Pb₄C₃Ge (space group P4̄m2), neutral C vacancy (site 1 of 2), 32-atom host supercell
functional: rev-vdW-DF2
mean density of states in a window of roughly ±0.4 eV centred on E_F: 0.250 states/eV per atom